Calculated properties

Formula	Space group	Theory	Average P-site bond length (3 nearest neighbors) [angstrom]
FrK2AgAu2P2	C2/m	r²SCAN	2.421